In(110) (I4/mmm) on TiGa₃(112) (I4/mmm), coincidence cell 2 by r2SCAN+rVV10 -> work of separation 1.38 J/m², shortest distance across 2.92 Å, contact potential -0.154 eV
Fe₂B(101) (I4/mcm) on LiZnN(110) (F-43m) by r2SCAN+rVV10 (remark: this method failed a lab check: work of separation) -> work of separation 2.66 J/m²
Cu₂CdSnS₄(001) (I-42m) on AlP(100) (F-43m) by r2SCAN+rVV10 -> work of separation 1.78 J/m², shortest distance across 2.24 Å, interface dipole -1.25 eV
TlF(001) (Pbcm) on InP(110) (F-43m) by r2SCAN+rVV10 -> work of separation 0.579 J/m², shortest distance across 2.14 Å, interface dipole -1.09 eV
Fm-3m NbN(100) on P2/c ScTaO4(010) by r2SCAN+rVV10 (remark: this method failed a lab check: work of separation) -> work of separation 1.45 J/m²
Sn(100) (I4₁/amd) on Ca₄Sb₂O(001) (I4/mmm) by r2SCAN+rVV10 (remark: this method failed a lab check: work of separation) -> work of separation 0.729 J/m²
LiTl(100) (Pm-3m) on TaN(100) (Fm-3m) by r2SCAN+rVV10 -> work of separation 1.16 J/m², shortest distance across 2.00 Å, contact potential -0.579 eV
InSbS₃(001) (Pnma) on BaGeO₃(001) (P2₁2₁2₁) by r2SCAN+rVV10 -> work of separation 0.345 J/m², shortest distance across 2.14 Å, interface dipole 1.38 eV